Formula, Symmetry, Method, Permittivity at 633 nm (ε1), Permittivity at 633 nm (ε2)
Rb2Au2Sn, "C2/c, no. 15", r²SCAN, -0.99, 13